First-principles data

[TASK] an N vacancy near the interface of Al2SiO5 on GaN(0001), 6.2 Å into the GaN from interface 2, the N face, (000-1), of GaN against Al2SiO5, at a site bonded to 4 Ga (remark: one site in one model; the same calculation in HSE06 missed its lab check): effective U for charge state +2 = -0.22 eV, effective U for charge state +1 = 2.76 eV, effective U for charge state 0 = 0.06 eV
[ωB97X-D3(BJ)] the transition state of the gas-phase ligand exchange Al(CH3)2Cl + SiH(CH3)3 → AlH(CH3)2 + SiCl(CH3)3, singlet path: d(Al–Cl) of the breaking bond = 2.26 Å, Mayer bond order for the Al-Cl bond being cleaved = 0.66, d(Si–H) of the breaking bond = 1.75 Å, Mayer bond order for the Si-H bond being cleaved = 0.43, Al-H distance (forming bond) = 1.66 Å, Al–H Mayer bond order (forming bond) = 0.48
[HSE06 on r2SCAN geometries] amorphous indium gallium oxide with an atomic In:Ga ratio of 1:5, In atom (bonded to 4 O; 3.21 Å from the defect) at interstitial H (charge +1; as a hydroxyl; nearest metals Ga at 2.3 Å, Ga at 2.5 Å, Ga at 2.7 Å, In at 2.9 Å and In at 3.1 Å) (remark: such values missed their lab check, which had only other elements; a learned potential made the glass): ¹¹⁵In NMR quadrupolar coupling parameter C_Q = -386 MHz
[r2SCAN] amorphous gallium zinc oxide with an atomic Ga:Zn ratio of 5:1, Zn atom (bonded to 4 O; 3.81 Å from the defect) at an O vacancy with one H 2.2 Å away (charge -1; as H on metal; the missing O was bonded to 2 Ga and 1 Zn; the metals nearest to the vacant site are Ga at 1.6 Å, Ga at 1.7 Å, Zn at 2.4 Å, Ga at 3.0 Å and Ga at 3.1 Å) (remark: not checked against measurements; a learned potential made the glass; metals trap two of the electrons; without the cell's charged background, about 0.2 eV higher per unit of positive charge; with the core hole its sign may differ): Zn 1s XPS binding energy shift (initial-state approximation) referenced to the mean of all Zn sites in the defect-free film = 0.42 eV, Zn 1s binding energy shift in the initial-state approximation, relative to the same atom without the defect = -0.02 eV
[PBEsol on rescaled r2SCAN geometries] titanium trialuminide (Al₃Ti) (I4/mmm, tetragonal), isolated [110] wire in vacuum, 0.86 nm in diameter,, D022, Al₁₅Ti₅ per repeat unit, i.e. 20 atoms: largest atomic moment, m_max = 0.92 Bohr magnetons, minimum local magnetic moment (negative if antiparallel to the largest) = -0.43 Bohr magnetons, Σμ_i over all atoms in the 20-atom cell = 0.82 Bohr magnetons
[rev-vdW-DF2] reaction Ru(acac)* → Ru(CH3C(O)CHC(CH2)O)* + H* on Al/Ru-terminated RuAl(110), acac: acetylacetonate (remark: this method puts whole depositions too far uphill): ΔE_r (each adsorbed species calculated separately) = -0.50 eV
[r2SCAN on r2SCAN+rVV10 geometries] hydroxylated anatase TiO₂(001) surface (4.7 terminal OH/nm²), surface O atom (bonded to Ti, and to Ta of the adsorbate; accepting an H bond from O; 0.1 Å above the adsorbate-free surface's top heavy atom) beside the adsorbed product of the step O-H* + Ta(NMe2)5 → O-Ta(NMe2)4* + HNMe2, at a coverage of 0.78/nm² (remark: the real surface's full reconstruction is left out; the product may have lower forms): Bader atomic charge q(O) in the electronic ground state = -1.17 e, Q_Bader of O (final state, incl. core-hole charge) = -0.74 e
[LDA] polar orthorhombic (Pca21) Hf0.75Zr0.25O2 with Ga on 12.5% of the cation sites and compensating vacancies on 3.12% of the O sites, stress-free, one quasi-random Hf21Zr7Ga4O62 cell, single domain, axis 1 the long one and 3 along the polarization as counted from fluorite (remark: not checked against measurements): stiffness coefficient C44 = 71 GPa, stiffness coefficient C55 = 62 GPa, stiffness coefficient C66 = 87 GPa
[transition-state theory on rev-vdW-DF2//r2SCAN+rVV10] clean Al-adatom-reconstructed AlN(0001̄)-2×2, reaction AlCl3(g) → AlCl2* + Cl* (dissociative adsorption; AlCl2 goes to the N rest atom and Cl to the Al adatom) at an adatom and the nearest rest atom (bare Al and bare N), cell area 1.00 nm² (remark: r2SCAN+rVV10 missed its lab check on barriers): log10 of the rate constant (s⁻¹) for reaction from the adsorbed state at 1100 °C = 11.4, log10 of the rate constant (s⁻¹) for reaction from the adsorbed state at 1350 °C = 11.7, log10 of the rate constant (s⁻¹) for reaction from the adsorbed state at 1600 °C = 12.0
[r2SCAN on r2SCAN+rVV10 geometries] 2H polytype of WSe₂ (P63/mmc) with bromine replacing 6.25% of the selenium (2.0×10²¹ dopant atoms per cm³), bulk layered material, ordered neutral dopants, lattice constants fixed at pristine r2SCAN+rVV10 values, SOC neglected (remark: not checked against measurements): dopant-induced VB edge shift (host-core reference) = -0.069 eV, VBM spectral weight = 97 %, Br character at the top of the valence band = 0.4 %, energy shift of the bottom of the conduction band on doping, with the cores of the host atoms lined up = -0.208 eV, spectral weight retained by the conduction band edge = 85 %, atom-projected weight of Br at the conduction band edge E_C = 3.8 %
[PBEsol ΔSCF on r2SCAN+rVV10 geometries] amorphous HfO₂ bearing 6.7 OH groups per square nanometer, surface O atom (bonded to 3 Hf, and to Zr of the adsorbate; 2.6 Å below the adsorbate-free surface's top heavy atom) beside the adsorbed product of the step O-H* + Zr(NMe2)4 → O-Zr(NMe2)3* + HNMe2, at a coverage of 0.84/nm² (remark: its lab check passed, but had no case like this; one small patch, and a learned potential made the glass; the product may have lower forms): E_B(O 1s) (adsorbate-free surface E_vac = 0, calibrated to one experimental line) = 534.90 eV, O 1s relative binding energy (substrate line set to zero) = 0.39 eV
[CCSD(T)//ωB97X-D3(BJ) (ωB97X-V for some structures)] homogeneous gas-phase protolytic reaction between W(NH₂)F₅ and NH₃ producing W(NH₂)₂F₄ and HF (remark: the same calculation in ωB97M-V missed its lab check on activation energies; its basis overbinds saddles with such heavy atoms, so the barrier is probably too low): H(TS) − H(separated reactants) at 298 K on the singlet (S = 0) surface = 55.0 kJ/mol
[transition-state theory on RPBE with r2SCAN+rVV10's prefactor] isolated In adatom at the B-type step (triangular microfacet) on Cu(111) (remark: the same calculation in r2SCAN+rVV10 missed its lab check on barriers): step-down hop rate per path at 25 °C = 8.6e+07 s⁻¹, step-down hop rate per path at 100 °C = 5.5e+08 s⁻¹, step-down hop rate per path at 250 °C = 4.5e+09 s⁻¹, step-down hop rate per path at 400 °C = 1.5e+10 s⁻¹
[optB88-vdW//rev-vdW-DF2] reaction Zn(C₂H₅)(acac)* → Zn(acac)* + C₂H₅* on Co(0001), acac: acetylacetonate (remark: the same calculation in rev-vdW-DF2 missed its lab check): transition-state energy referenced to the vapor-phase reactant = -1.51 eV
[HSE06] Zn₄SeS₃ (P4̄3m, cubic), substitutional Ge impurity at the Se site (GeSe), alloy with ordered site occupancies (remark: the host's gap may be too narrow): (+1/0) CTL above the VBM = 1.11 eV, (+1/0) CTL below the CBM = 1.92 eV, (0/−1) CTL above the VBM = 1.76 eV, (0/−1) CTL below the CBM = 1.27 eV, (−1/−2) CTL above the VBM = 2.47 eV, (−1/−2) CTL below the CBM = 0.57 eV
[rev-vdW-DF2] adsorbed Pd atom (Pd_ad) on free-standing monolayer 1T-PtS₂ (remark: such values missed their lab check): (+1/0) CTL above the VBM = 0.07 eV, (+1/0) CTL below the CBM = 1.69 eV, ε(+1/0) vs. vacuum = -6.49 eV, (0/−1) CTL above the VBM = 1.94 eV, (0/−1) CTL below the CBM = -0.18 eV, ε(0/-1) vs. vacuum = -4.62 eV
[HSE06] hafnium zirconate (HfZrO₄) (Pc, monoclinic), substitutional W impurity at the Hf site adjacent to a substitutional Ga impurity at the Hf site (WHf–GaHf), polar orthorhombic phase, Hf and Zr in alternate (001) planes, charge -2, spin 3/2, about C1 symmetry, nucleus: Ga with 6 O at 1.93 to 2.19 Å, part of the defect, 3.52 Å from the atom with the most spin (remark: the isotropic part lacks core polarization): ⁶⁹Ga isotropic hyperfine coupling = 30.4 MHz, ⁶⁹Ga anisotropic hyperfine parameter b (A∥ = a + 2b) = 0.65 MHz
[RPBE//rev-vdW-DF2] Ru/Si-terminated CsCl-type RuSi(110) precovered with 15.4 F per nm², with H₂ adsorbed, supercell area of 0.97 nm² (remark: the layer has a lower arrangement that the search missed; the search may have missed a lower arrangement of the layer; may include a further rebuilding of the surface; the layer is metastable; a rough estimate, and no saddle): penetration barrier through the adlayer, relative to the gas-phase molecule = 1.19 eV
[RPBE//rev-vdW-DF2] the reaction CH4* → CH3* + H* on Al/Co-terminated CoAl(110) precovered with 4.4 AlCl per nm², 0.91 nm² cell: reverse activation energy relative to the separately adsorbed products = 0.80 eV, transition-state energy referenced to the vapor-phase reactant = 1.04 eV, change in transition-state energy from the clean surface, with both energies relative to the gas = 0.06 eV
[r2SCAN+rVV10 with PBEsol's Born charges and ε∞] perovskite SrZrO₃ containing 1 Sr vacancy and 2 interstitial H per 8 formula units, lowest-energy configuration found, zero stress, space group Pm, pseudocubic axes a ≤ b ≤ c, single-domain response at 0 K and constant strain (remark: this method missed its lab check; the cell is polar, so this may be a frozen ferroelectric's response): isotropic average of the static dielectric tensor = 31.6, static κ along the a axis = 32.9, static dielectric constant along b = 32.5, ε_c(0) = 29.6
[B3LYP-D4/C-PCM] reaction intermediate for W–O bond cleavage by F⁻ in WO₂(OH)-OWO₂OH (WO₃ cluster model) in aqueous solution, 2 further explicit waters, etchant at 1 mol/L, a path on which the metal first binds the new group; at this point: with the bond whole and a new group other than water on the metal: W–O distance to the leaving group = 1.930 Å, W–F bond distance (new bond) = 1.932 Å, ∠(new ligand–central atom–leaving group) = 154 deg
[r2SCAN+rVV10//rev-vdW-DF2] CH₃CH₂I(ads) → CH₃CHI(ads) + H(ads) on Mo(110) at a F precoverage of 10.7 nm⁻², supercell area of 1.12 nm² (remark: the same calculation in rev-vdW-DF2 missed its lab check on clean surfaces' barriers; the layer rearranges into a higher form than its reference, and a lower one may exist; an adsorbed state may be short-lived; the layer has a lower arrangement that the search missed): reverse activation energy relative to the separately adsorbed products = 1.20 eV
[r2SCAN] iridium monosilicide (IrSi) (Pnma, orthorhombic), S bound to the Si vacancy, S coordination: 6 Ir + 2 Si (remark: rough, from a coarse k-mesh): relaxation volume = 1.8 Å³
[ωB97X-D3(BJ)] gaseous W(C2Me2)(CO)5⁻, doublet, in loosely held pieces, anion of: (2-butyne)pentacarbonyltungsten: ZPE = 3.424 eV